Relaxed structures from a DFT study of Ag on Ga's site in InGaAs2 (P-4m2)

They can include metastable forms and reference structures, such as a clean host or a free molecule. Learned potentials proposed many of the starting structures, and made any amorphous part.

A periodic cell (AgAs108Ga53In54, charge -2), relaxed in HSE06:
216
Lattice="12.459 -12.459 0 12.459 12.459 0 0 0 17.7673" pbc="T T T"
In 12.424 -12.413 0.023
In 12.421 -8.344 0.018
In 8.306 -4.151 0.001
In 12.457 -4.17 0.011
In 16.614 -4.17 0.011
In 4.154 -4.13 0.014
In 4.189 0.045 0.022
In 4.192 4.115 0.018
In 12.457 4.16 -0.002
In 16.614 4.16 -0.002
In 8.306 8.308 0.001
In 12.458 8.329 0.014
As 12.381 -10.376 1.588
As 8.307 -6.229 1.594
As 12.471 -6.237 1.6
As 16.6 -6.237 1.6
As 4.14 -2.063 1.603
As 8.304 -2.073 1.595
As 12.46 -2.074 1.591
As 16.611 -2.074 1.591
As 20.767 -2.073 1.595
As 4.232 2.083 1.587
As 8.367 2.079 1.588
As 12.477 2.079 1.588
As 16.593 2.079 1.588
As 20.703 2.079 1.588
As 8.305 6.23 1.595
As 12.46 6.232 1.592
As 16.611 6.232 1.592
As 12.472 10.396 1.604
Ga 6.262 2.073 2.896
Ga 22.809 2.073 2.896
Ga 10.395 -6.246 2.96
Ga 14.535 -6.205 3.021
Ga 6.217 -2.066 2.962
Ga 10.383 -2.08 2.961
Ga 14.535 -2.05 2.965
Ga 18.688 -2.08 2.961
Ag 2.078 2.075 2.965
Ga 10.414 2.074 2.958
Ga 14.535 2.073 2.962
Ga 18.656 2.074 2.958
Ga 6.217 6.213 2.96
Ga 10.383 6.227 2.961
Ga 14.536 6.197 2.966
Ga 18.688 6.227 2.961
Ga 10.395 10.393 2.962
Ga 14.536 10.352 3.026
As 10.39 -8.322 4.32
As 14.535 -8.231 4.339
As 6.228 -4.153 4.329
As 10.384 -4.158 4.327
As 18.687 -4.158 4.328
As 14.536 -4.1 4.332
As 2.076 -0.079 4.343
As 6.221 0.011 4.322
As 10.384 -0.002 4.331
As 14.535 0.014 4.335
As 18.687 -0.002 4.331
As 22.85 0.011 4.322
As 6.222 4.137 4.321
As 14.535 4.133 4.335
As 10.384 4.15 4.331
As 18.687 4.15 4.331
As 14.536 8.246 4.335
As 10.384 8.306 4.329
In 8.324 -8.303 5.91
In 12.497 -8.271 5.901
In 16.574 -8.271 5.901
In 8.306 -4.152 5.921
In 12.461 -4.156 5.925
In 16.61 -4.156 5.925
In 4.151 -4.149 5.927
In 0.039 -0.037 5.904
In 4.114 -0.037 5.903
In 8.288 0 5.91
In 12.456 -0.001 5.925
In 16.615 -0.001 5.925
In 20.783 0 5.91
In 8.288 4.156 5.91
In 12.456 4.156 5.925
In 16.615 4.156 5.925
In 8.306 8.307 5.921
In 12.462 8.31 5.928
As 12.464 -10.383 7.48
As 8.305 -6.23 7.519
As 12.443 -6.22 7.536
As 16.628 -6.221 7.536
As 4.169 -2.086 7.54
As 8.306 -2.074 7.519
As 12.458 -2.075 7.52
As 16.613 -2.075 7.521
As 20.765 -2.074 7.519
As 4.148 2.076 7.48
As 8.301 2.078 7.511
As 12.457 2.077 7.519
As 16.614 2.077 7.519
As 20.769 2.078 7.511
As 8.306 6.229 7.519
As 12.458 6.229 7.523
As 16.613 6.229 7.523
As 12.443 10.373 7.54
Ga 10.404 -10.386 8.861
Ga 10.38 -6.222 8.894
Ga 14.535 -6.23 8.879
Ga 18.691 -6.222 8.894
Ga 6.233 -2.091 8.896
Ga 10.381 -2.078 8.883
Ga 14.535 -2.081 8.885
Ga 18.69 -2.078 8.883
Ga 2.076 2.073 8.852
Ga 6.208 2.073 8.861
Ga 10.375 2.073 8.879
Ga 14.535 2.073 8.883
Ga 18.696 2.073 8.879
Ga 10.381 6.224 8.884
Ga 14.535 6.227 8.886
Ga 18.69 6.224 8.884
Ga 10.379 10.368 8.896
Ga 14.536 10.375 8.883
As 10.386 -8.311 10.247
As 14.535 -8.313 10.243
As 2.076 0.002 10.245
As 6.226 0 10.248
As 22.845 0 10.248
As 6.226 4.148 10.247
As 6.232 -4.164 10.261
As 14.535 -4.154 10.254
As 10.381 -4.148 10.259
As 18.689 -4.148 10.26
As 10.381 0 10.25
As 14.535 -0.002 10.252
As 18.69 0 10.25
As 10.381 4.148 10.251
As 14.535 4.149 10.253
As 18.69 4.148 10.251
As 10.38 8.295 10.261
As 14.535 8.301 10.257
In 8.311 -8.306 11.84
In 12.463 -8.309 11.844
In 8.307 -4.15 11.845
In 12.462 -4.157 11.849
In 16.609 -4.157 11.849
In 20.764 -4.15 11.845
In 0.004 0.006 11.845
In 4.149 0.006 11.845
In 8.301 0.004 11.84
In 12.457 0 11.844
In 16.613 0 11.844
In 20.77 0.004 11.84
In 4.149 4.15 11.844
In 8.301 4.153 11.84
In 12.457 4.157 11.845
In 16.614 4.157 11.845
In 4.151 -4.144 11.851
In 12.461 8.315 11.851
As 12.462 -10.38 13.447
As 8.297 -6.226 13.43
As 12.462 -6.232 13.443
As 16.609 -6.232 13.443
As 4.15 -2.07 13.445
As 8.314 -2.076 13.43
As 12.462 -2.077 13.438
As 16.609 -2.077 13.439
As 20.757 -2.076 13.43
As 4.15 2.079 13.447
As 8.31 2.078 13.434
As 12.461 2.078 13.437
As 16.61 2.078 13.437
As 20.761 2.078 13.434
As 8.315 6.234 13.43
As 12.462 6.234 13.44
As 16.609 6.234 13.44
As 12.462 10.389 13.445
Ga 14.535 -6.254 14.828
Ga 6.227 -6.229 14.806
Ga 10.371 -6.229 14.793
Ga 2.076 -2.055 14.83
Ga 6.241 -2.08 14.796
Ga 10.385 -2.081 14.805
Ga 14.535 -2.087 14.81
Ga 18.686 -2.081 14.805
Ga 22.83 -2.08 14.796
Ga 2.077 2.075 14.837
Ga 6.235 2.074 14.807
Ga 10.383 2.074 14.804
Ga 14.536 2.074 14.806
Ga 18.688 2.074 14.804
Ga 22.836 2.074 14.808
Ga 6.241 6.231 14.793
Ga 10.385 6.23 14.806
Ga 14.536 6.236 14.812
As 10.371 -8.291 16.151
As 14.536 -8.312 16.211
As 6.227 -4.154 16.172
As 10.384 -4.154 16.171
As 14.536 -4.16 16.178
As 18.687 -4.154 16.171
As 2.077 0.006 16.212
As 6.239 -0.016 16.154
As 10.385 -0.003 16.168
As 14.536 -0.004 16.171
As 18.686 -0.003 16.168
As 22.833 -0.016 16.154
As 6.242 4.168 16.151
As 10.385 4.153 16.168
As 14.536 4.154 16.172
As 18.686 4.152 16.168
As 10.385 8.305 16.172
As 14.535 8.311 16.181
In 8.308 -8.306 17.762
In 8.304 0.004 17.762
In 12.457 -0.002 17.765
In 16.614 -0.002 17.765
In 20.768 0.004 17.762
In 8.304 4.154 17.762

A periodic cell (AgAs108Ga53In54, charge -1, net moment 1 μB), relaxed in HSE06:
216
Lattice="12.459 -12.459 0 12.459 12.459 0 0 0 17.7673" pbc="T T T"
In 12.455 -4.161 0.006
In 16.616 -4.161 0.006
In 4.183 0.024 0.03
In 24.888 0.024 0.03
In 12.443 -8.337 0.054
In 4.169 4.122 0.054
As 12.347 -10.403 1.629
As 8.304 -6.227 1.593
As 12.467 -6.222 1.608
As 16.604 -6.222 1.608
As 4.153 -2.088 1.592
As 8.308 -2.075 1.592
As 12.46 -2.073 1.592
As 16.611 -2.073 1.592
As 20.763 -2.075 1.592
As 4.265 2.056 1.629
As 8.382 2.079 1.581
As 12.479 2.077 1.586
As 16.592 2.077 1.586
As 20.689 2.079 1.582
As 8.308 6.232 1.593
As 12.459 6.225 1.59
As 16.612 6.226 1.59
As 12.459 10.371 1.592
Ga 6.312 2.075 2.925
Ga 22.759 2.075 2.925
Ga 10.385 -6.238 2.962
Ga 14.535 -6.164 3.013
Ga 6.227 -2.079 2.96
Ga 10.385 -2.079 2.961
Ga 18.686 -2.079 2.961
Ga 14.535 -2.041 2.963
Ag 2.077 2.067 2.955
Ga 10.423 2.073 2.962
Ga 14.536 2.075 2.962
Ga 18.648 2.073 2.962
Ga 6.227 6.221 2.962
Ga 10.384 6.224 2.96
Ga 14.535 6.192 2.957
Ga 18.687 6.224 2.96
Ga 14.535 10.3 2.971
Ga 10.385 10.38 2.96
As 10.375 -8.315 4.324
As 14.535 -8.212 4.304
As 6.232 -4.157 4.329
As 10.383 -4.155 4.33
As 18.688 -4.155 4.33
As 14.535 -4.082 4.342
As 2.076 -0.123 4.299
As 6.248 0.003 4.319
As 10.389 -0.002 4.332
As 14.536 0.018 4.337
As 18.682 -0.002 4.332
As 22.823 0.003 4.319
As 6.237 4.144 4.324
As 14.536 4.136 4.335
As 10.387 4.15 4.332
As 18.684 4.151 4.332
As 14.535 8.239 4.337
As 10.38 8.301 4.329
In 8.312 -8.299 5.919
In 12.491 -8.269 5.883
In 16.58 -8.268 5.883
In 4.156 -4.152 5.923
In 8.308 -4.152 5.924
In 20.763 -4.152 5.924
In 12.458 -4.148 5.929
In 16.613 -4.148 5.929
In 0.013 -0.003 5.877
In 4.14 -0.003 5.877
In 8.306 -0.003 5.923
In 12.459 0.001 5.929
In 16.612 0.001 5.929
In 20.765 -0.003 5.923
In 8.3 4.16 5.919
In 12.457 4.157 5.926
In 16.614 4.158 5.926
In 12.456 8.306 5.923
As 12.468 -10.372 7.471
As 8.305 -6.227 7.523
As 12.449 -6.222 7.525
As 16.622 -6.222 7.525
As 4.157 -2.07 7.511
As 8.309 -2.076 7.523
As 12.458 -2.072 7.526
As 16.613 -2.072 7.526
As 20.762 -2.076 7.523
As 4.144 2.087 7.471
As 8.304 2.079 7.513
As 12.457 2.08 7.521
As 16.614 2.08 7.521
As 20.767 2.079 7.513
As 8.307 6.232 7.523
As 12.458 6.232 7.523
As 16.613 6.232 7.523
As 12.455 10.389 7.511
Ga 10.402 -10.383 8.858
Ga 6.23 -6.229 8.887
Ga 10.384 -6.226 8.89
Ga 14.535 -6.231 8.876
Ga 18.687 -6.226 8.89
Ga 2.077 -2.071 8.873
Ga 6.229 -2.076 8.883
Ga 10.383 -2.078 8.892
Ga 14.535 -2.081 8.89
Ga 18.688 -2.078 8.892
Ga 2.077 2.074 8.85
Ga 6.21 2.076 8.858
Ga 10.377 2.076 8.883
Ga 14.536 2.076 8.884
Ga 18.694 2.076 8.883
Ga 10.382 6.229 8.887
Ga 14.536 6.232 8.886
Ga 10.383 10.383 8.884
As 10.391 -8.312 10.245
As 14.536 -8.313 10.24
As 2.077 0.007 10.241
As 6.221 0.006 10.244
As 22.85 0.006 10.244
As 6.221 4.147 10.245
As 14.536 8.312 10.248
As 6.226 -4.152 10.255
As 10.384 -4.153 10.261
As 14.535 -4.158 10.255
As 18.687 -4.153 10.261
As 10.38 0.002 10.254
As 14.535 0 10.253
As 18.691 0.002 10.254
As 10.38 4.152 10.253
As 14.536 4.153 10.252
As 18.691 4.152 10.253
As 10.386 8.307 10.255
In 8.315 -8.308 11.839
In 12.466 -8.311 11.844
In 8.306 -4.151 11.844
In 4.148 -4.14 11.848
In 0.006 0.008 11.845
In 4.147 0.008 11.845
In 8.297 0.006 11.84
In 12.458 0 11.845
In 16.613 0 11.845
In 20.774 0.006 11.84
In 4.146 4.148 11.844
In 8.297 4.151 11.839
In 12.458 4.157 11.844
In 16.613 4.157 11.844
In 8.306 8.308 11.844
In 12.464 8.319 11.848
In 12.463 -4.161 11.852
In 16.608 -4.161 11.852
As 8.308 -6.231 13.433
As 12.466 -6.238 13.448
As 16.605 -6.238 13.448
As 4.148 -2.066 13.445
As 8.308 -2.074 13.431
As 12.462 -2.078 13.437
As 16.609 -2.078 13.437
As 20.762 -2.074 13.431
As 8.302 2.079 13.438
As 12.459 2.079 13.437
As 16.612 2.079 13.437
As 20.769 2.079 13.438
As 8.304 6.227 13.433
As 12.461 6.236 13.434
As 16.61 6.236 13.434
As 12.464 10.393 13.445
As 12.465 -10.38 13.45
As 4.147 2.079 13.45
Ga 10.384 -10.385 14.814
Ga 14.535 -6.255 14.836
Ga 6.23 -6.232 14.798
Ga 10.383 -6.236 14.806
Ga 2.077 -2.058 14.83
Ga 6.236 -2.079 14.798
Ga 10.384 -2.08 14.8
Ga 14.535 -2.086 14.808
Ga 18.687 -2.08 14.8
Ga 22.835 -2.079 14.798
Ga 2.076 2.071 14.839
Ga 6.228 2.074 14.814
Ga 10.381 2.073 14.801
Ga 14.535 2.073 14.804
Ga 18.69 2.073 14.801
Ga 6.229 6.223 14.806
Ga 10.382 6.227 14.798
Ga 14.536 6.233 14.804
As 10.386 -8.305 16.179
As 14.536 -8.323 16.225
As 6.232 -4.157 16.165
As 10.383 -4.154 16.169
As 14.535 -4.159 16.18
As 18.688 -4.154 16.169
As 2.077 0.006 16.22
As 6.236 -0.013 16.164
As 10.385 -0.004 16.165
As 14.535 -0.004 16.17
As 18.686 -0.004 16.165
As 22.835 -0.013 16.164
As 6.226 4.154 16.179
As 10.385 4.152 16.164
As 14.535 4.153 16.168
As 18.686 4.152 16.164
As 10.38 8.302 16.165
As 14.536 8.306 16.174
In 8.302 -8.302 17.762
In 4.159 -4.152 17.764
In 8.306 -4.152 17.765
In 8.309 0 17.761
In 12.458 -0.002 17.763
In 16.613 -0.002 17.763
In 20.762 0 17.761
In 8.31 4.157 17.762
In 12.458 4.154 17.761
In 16.613 4.154 17.761
In 8.306 8.307 17.765
In 12.453 8.307 17.764

A periodic cell (AgAs108Ga53In54), relaxed in HSE06:
216
Lattice="12.459 -12.459 0 12.459 12.459 0 0 0 17.7673" pbc="T T T"
In 12.454 -4.148 0
In 16.617 -4.149 0
In 4.175 0.014 0.045
In 24.897 0.013 0.046
In 12.458 -8.32 0.07
In 4.155 4.139 0.07
As 8.301 -6.225 1.593
As 12.463 -6.208 1.613
As 16.608 -6.208 1.613
As 4.159 -2.105 1.588
As 8.311 -2.077 1.591
As 12.459 -2.069 1.592
As 16.611 -2.069 1.592
As 20.76 -2.077 1.592
As 8.39 2.079 1.577
As 12.479 2.077 1.586
As 16.592 2.077 1.586
As 20.681 2.079 1.578
As 8.31 6.234 1.593
As 12.458 6.221 1.588
As 16.612 6.221 1.588
As 12.453 10.354 1.588
As 12.331 -10.405 1.659
As 4.28 2.055 1.658
Ga 6.342 2.078 2.942
Ga 22.729 2.078 2.944
Ga 14.536 10.267 2.945
Ga 10.376 -6.23 2.964
Ga 14.536 -6.131 3.004
Ga 6.233 -2.085 2.958
Ga 10.385 -2.078 2.962
Ga 18.685 -2.078 2.962
Ga 14.535 -2.035 2.961
Ag 2.076 2.061 2.956
Ga 10.428 2.072 2.966
Ga 14.535 2.075 2.962
Ga 18.643 2.072 2.966
Ga 6.236 6.229 2.964
Ga 10.386 6.222 2.959
Ga 14.535 6.186 2.951
Ga 18.685 6.222 2.959
Ga 10.379 10.374 2.958
As 10.361 -8.309 4.325
As 14.535 -8.2 4.274
As 6.234 -4.161 4.329
As 10.382 -4.151 4.332
As 18.689 -4.151 4.332
As 14.535 -4.069 4.35
As 2.075 -0.145 4.263
As 6.259 -0.003 4.318
As 10.392 -0.003 4.333
As 14.535 0.02 4.339
As 18.679 -0.003 4.333
As 22.811 -0.003 4.319
As 6.251 4.15 4.324
As 14.535 4.135 4.337
As 10.389 4.151 4.332
As 18.682 4.15 4.332
As 14.535 8.229 4.341
As 10.377 8.299 4.329
In 12.463 -12.452 5.86
In 8.3 -8.297 5.927
In 12.478 -8.278 5.868
In 16.592 -8.278 5.867
In 4.16 -4.16 5.921
In 8.308 -4.153 5.927
In 12.454 -4.142 5.932
In 16.616 -4.142 5.932
In 4.148 0.008 5.858
In 8.317 -0.004 5.929
In 12.46 0.001 5.932
In 16.61 0.001 5.932
In 20.753 -0.004 5.93
In 8.311 4.162 5.927
In 12.458 4.156 5.927
In 16.612 4.156 5.927
In 8.304 8.306 5.927
In 12.452 8.299 5.92
As 12.472 -10.374 7.462
As 8.304 -6.225 7.526
As 12.454 -6.228 7.511
As 16.616 -6.228 7.51
As 4.15 -2.069 7.496
As 8.311 -2.078 7.525
As 12.457 -2.07 7.531
As 16.613 -2.07 7.531
As 20.76 -2.078 7.525
As 4.14 2.085 7.462
As 8.305 2.079 7.515
As 12.457 2.08 7.524
As 16.614 2.08 7.524
As 20.766 2.079 7.515
As 8.307 6.234 7.526
As 12.457 6.229 7.527
As 16.614 6.229 7.527
As 12.462 10.389 7.496
Ga 2.076 2.075 8.848
Ga 10.401 -10.382 8.854
Ga 6.231 -6.226 8.892
Ga 10.387 -6.23 8.884
Ga 14.535 -6.235 8.87
Ga 18.683 -6.23 8.884
Ga 2.076 -2.063 8.869
Ga 6.228 -2.066 8.877
Ga 10.384 -2.078 8.896
Ga 14.535 -2.081 8.892
Ga 18.686 -2.078 8.896
Ga 22.842 -2.067 8.877
Ga 6.211 2.077 8.854
Ga 10.378 2.077 8.886
Ga 14.535 2.077 8.886
Ga 18.693 2.077 8.887
Ga 10.38 6.233 8.891
Ga 14.535 6.235 8.888
As 10.396 -8.314 10.241
As 14.535 -8.315 10.236
As 2.076 0.01 10.239
As 6.216 0.009 10.242
As 22.854 0.009 10.242
As 6.216 4.145 10.241
As 14.535 8.318 10.245
As 10.385 -4.158 10.259
As 14.535 -4.163 10.252
As 18.686 -4.158 10.259
As 6.222 -4.146 10.254
As 10.377 0.002 10.258
As 14.535 0 10.254
As 18.694 0.002 10.258
As 10.377 4.152 10.256
As 14.535 4.155 10.253
As 18.694 4.152 10.256
As 10.39 8.313 10.254
In 8.321 -8.31 11.838
In 12.468 -8.313 11.843
In 8.307 -4.15 11.845
In 20.764 -4.15 11.845
In 4.147 -4.136 11.85
In 0.007 0.009 11.847
In 4.145 0.009 11.847
In 8.293 0.007 11.84
In 12.458 0.001 11.845
In 16.613 0.001 11.845
In 20.777 0.007 11.84
In 4.144 4.145 11.844
In 8.291 4.149 11.837
In 12.457 4.157 11.843
In 16.614 4.157 11.843
In 12.465 8.323 11.849
In 12.464 -4.163 11.852
In 16.606 -4.163 11.852
As 8.315 -6.236 13.436
As 12.468 -6.242 13.45
As 16.603 -6.242 13.45
As 4.146 -2.063 13.449
As 8.303 -2.073 13.433
As 12.461 -2.08 13.435
As 16.61 -2.08 13.435
As 20.768 -2.073 13.433
As 8.294 2.079 13.441
As 12.458 2.079 13.436
As 16.613 2.079 13.436
As 20.777 2.079 13.442
As 8.297 6.223 13.436
As 12.46 6.236 13.432
As 16.611 6.236 13.432
As 12.466 10.396 13.449
As 12.468 -10.38 13.453
As 4.144 2.079 13.453
Ga 10.391 -10.385 14.819
Ga 14.535 -6.251 14.837
Ga 6.233 -6.232 14.794
Ga 10.393 -6.235 14.813
Ga 18.679 -6.235 14.813
Ga 2.076 -2.059 14.835
Ga 6.23 -2.077 14.804
Ga 10.383 -2.078 14.796
Ga 14.535 -2.082 14.805
Ga 18.688 -2.078 14.796
Ga 2.076 2.069 14.841
Ga 6.221 2.074 14.819
Ga 10.378 2.075 14.798
Ga 14.535 2.075 14.802
Ga 18.693 2.075 14.798
Ga 10.379 6.227 14.794
Ga 14.535 6.231 14.8
Ga 10.382 10.382 14.805
As 10.392 -8.312 16.197
As 14.536 -8.327 16.231
As 6.235 -4.159 16.162
As 10.382 -4.152 16.169
As 14.535 -4.158 16.18
As 18.689 -4.152 16.169
As 2.077 0.008 16.229
As 6.232 -0.007 16.178
As 10.386 -0.003 16.162
As 14.535 -0.003 16.168
As 18.685 -0.003 16.163
As 22.839 -0.007 16.178
As 6.22 4.147 16.196
As 10.385 4.153 16.161
As 14.535 4.153 16.166
As 18.686 4.153 16.162
As 10.377 8.3 16.162
As 14.535 8.303 16.172
In 8.296 -8.298 17.764
In 8.305 -4.151 17.763
In 8.314 -0.003 17.761
In 12.458 0 17.76
In 16.613 0 17.76
In 20.756 -0.003 17.761
In 8.316 4.161 17.763
In 12.459 4.151 17.758
In 16.612 4.151 17.758
In 8.306 8.308 17.763
In 12.451 8.292 17.754
In 16.619 8.293 17.754

A periodic cell (AgAs108Ga53In54, charge -2), relaxed in HSE06:
216
Lattice="12.459 -12.459 0 12.459 12.459 0 0 0 17.7673" pbc="T T T"
In 12.424 -12.413 0.023
In 12.42 -8.344 0.018
In 8.306 -4.151 0.001
In 12.457 -4.17 0.011
In 16.613 -4.17 0.011
In 4.154 -4.129 0.014
In 4.188 0.045 0.022
In 4.191 4.115 0.017
In 12.457 4.16 -0.002
In 16.613 4.16 -0.002
In 8.306 8.308 0.001
In 12.458 8.33 0.014
As 12.382 -10.376 1.588
As 8.307 -6.229 1.594
As 12.47 -6.237 1.599
As 16.6 -6.237 1.599
As 4.14 -2.063 1.604
As 8.304 -2.073 1.595
As 12.46 -2.074 1.591
As 16.611 -2.074 1.591
As 20.767 -2.073 1.595
As 4.232 2.083 1.587
As 8.368 2.079 1.588
As 12.478 2.079 1.588
As 16.594 2.079 1.587
As 20.704 2.079 1.587
As 8.305 6.23 1.595
As 12.46 6.232 1.592
As 16.61 6.232 1.592
As 12.471 10.396 1.604
Ga 6.263 2.073 2.896
Ga 22.809 2.073 2.895
Ga 10.395 -6.246 2.96
Ga 14.535 -6.204 3.02
Ga 6.217 -2.066 2.962
Ga 10.383 -2.08 2.961
Ga 18.688 -2.08 2.96
Ga 14.535 -2.05 2.965
Ag 2.079 2.075 2.967
Ga 10.415 2.074 2.958
Ga 14.536 2.074 2.962
Ga 18.656 2.074 2.957
Ga 6.217 6.213 2.96
Ga 10.383 6.227 2.961
Ga 14.535 6.197 2.967
Ga 18.688 6.227 2.961
Ga 10.395 10.393 2.962
Ga 14.535 10.352 3.025
As 10.39 -8.322 4.32
As 14.535 -8.23 4.339
As 6.228 -4.153 4.329
As 10.383 -4.158 4.327
As 18.687 -4.158 4.327
As 14.535 -4.099 4.332
As 2.076 -0.08 4.343
As 6.221 0.012 4.321
As 10.384 -0.002 4.331
As 14.535 0.014 4.335
As 18.687 -0.002 4.331
As 22.849 0.012 4.321
As 6.222 4.137 4.32
As 14.535 4.133 4.335
As 10.384 4.15 4.331
As 18.687 4.15 4.331
As 14.535 8.246 4.335
As 10.384 8.306 4.329
In 8.324 -8.303 5.91
In 12.497 -8.271 5.901
In 16.573 -8.271 5.901
In 8.306 -4.152 5.921
In 12.461 -4.156 5.925
In 16.609 -4.156 5.925
In 4.15 -4.149 5.927
In 0.038 -0.037 5.903
In 4.114 -0.037 5.903
In 8.288 0 5.91
In 12.456 -0.001 5.925
In 16.615 -0.001 5.925
In 20.783 0 5.91
In 8.288 4.156 5.91
In 12.456 4.156 5.925
In 16.615 4.156 5.925
In 8.305 8.307 5.921
In 12.461 8.31 5.927
As 12.463 -10.382 7.48
As 8.305 -6.23 7.519
As 12.443 -6.22 7.536
As 16.628 -6.22 7.536
As 4.169 -2.086 7.54
As 8.306 -2.074 7.519
As 12.458 -2.075 7.521
As 16.613 -2.075 7.521
As 20.764 -2.074 7.519
As 4.148 2.077 7.48
As 8.302 2.078 7.511
As 12.457 2.077 7.519
As 16.614 2.077 7.519
As 20.769 2.078 7.511
As 8.306 6.229 7.519
As 12.458 6.229 7.522
As 16.612 6.229 7.522
As 12.443 10.373 7.54
Ga 10.404 -10.386 8.861
Ga 10.38 -6.222 8.893
Ga 14.535 -6.23 8.879
Ga 18.691 -6.222 8.894
Ga 6.233 -2.091 8.896
Ga 10.381 -2.078 8.883
Ga 14.535 -2.081 8.885
Ga 18.69 -2.078 8.883
Ga 2.076 2.073 8.852
Ga 6.208 2.073 8.861
Ga 10.375 2.073 8.879
Ga 14.536 2.074 8.883
Ga 18.696 2.073 8.879
Ga 10.381 6.224 8.884
Ga 14.535 6.227 8.886
Ga 18.69 6.224 8.884
Ga 10.379 10.368 8.895
Ga 14.535 10.375 8.883
As 10.386 -8.311 10.247
As 14.535 -8.313 10.243
As 2.076 0.002 10.244
As 6.226 0 10.247
As 22.845 0 10.247
As 6.226 4.148 10.247
As 6.231 -4.164 10.261
As 14.535 -4.154 10.254
As 10.381 -4.148 10.259
As 18.689 -4.148 10.26
As 10.381 0 10.25
As 14.535 -0.002 10.252
As 18.69 0 10.25
As 10.381 4.148 10.251
As 14.535 4.15 10.253
As 18.69 4.148 10.251
As 10.38 8.295 10.261
As 14.535 8.301 10.257
In 12.463 -12.452 11.845
In 8.311 -8.306 11.84
In 12.463 -8.309 11.844
In 12.462 -4.157 11.849
In 16.609 -4.157 11.849
In 20.764 -4.15 11.845
In 8.307 -4.15 11.845
In 4.149 0.007 11.845
In 8.301 0.004 11.84
In 12.457 0 11.844
In 16.613 0 11.844
In 20.77 0.004 11.84
In 4.149 4.15 11.844
In 8.301 4.153 11.84
In 12.457 4.157 11.845
In 16.614 4.157 11.845
In 4.151 -4.144 11.85
In 12.461 8.315 11.85
As 12.462 -10.38 13.447
As 8.297 -6.225 13.43
As 12.461 -6.232 13.442
As 16.609 -6.232 13.443
As 4.15 -2.069 13.444
As 8.314 -2.076 13.43
As 12.461 -2.077 13.438
As 16.609 -2.077 13.438
As 20.757 -2.076 13.43
As 4.149 2.079 13.447
As 8.31 2.078 13.434
As 12.46 2.079 13.437
As 16.61 2.078 13.437
As 20.761 2.078 13.434
As 8.315 6.234 13.43
As 12.462 6.234 13.44
As 16.609 6.234 13.44
As 12.461 10.389 13.444
Ga 14.535 -6.254 14.828
Ga 10.371 -6.229 14.794
Ga 2.076 -2.055 14.829
Ga 6.24 -2.08 14.796
Ga 10.385 -2.08 14.805
Ga 14.535 -2.087 14.81
Ga 18.686 -2.081 14.805
Ga 22.83 -2.08 14.796
Ga 2.076 2.075 14.837
Ga 6.235 2.074 14.807
Ga 10.383 2.074 14.803
Ga 14.535 2.074 14.806
Ga 18.688 2.074 14.803
Ga 22.836 2.074 14.807
Ga 6.241 6.23 14.793
Ga 10.385 6.23 14.806
Ga 14.535 6.236 14.812
Ga 18.685 6.23 14.806
As 10.371 -8.291 16.151
As 14.535 -8.312 16.211
As 6.227 -4.154 16.172
As 10.384 -4.154 16.171
As 14.535 -4.16 16.178
As 18.687 -4.154 16.171
As 2.076 0.006 16.212
As 6.239 -0.016 16.154
As 10.385 -0.003 16.168
As 14.535 -0.004 16.171
As 18.686 -0.003 16.168
As 22.832 -0.016 16.154
As 6.241 4.168 16.151
As 10.385 4.152 16.168
As 14.535 4.154 16.172
As 18.686 4.152 16.168
As 10.385 8.305 16.172
As 14.535 8.311 16.181
In 8.308 -8.305 17.762
In 8.304 0.004 17.762
In 12.457 -0.002 17.765
In 16.614 -0.002 17.765
In 20.767 0.004 17.762
In 8.304 4.153 17.762
